Compound, Symmetry, Functional, Relative energy vs. the Pn-3m polymorph [meV atom⁻¹]
Cu2O, Fd-3m, r2SCAN meta-GGA, 214.7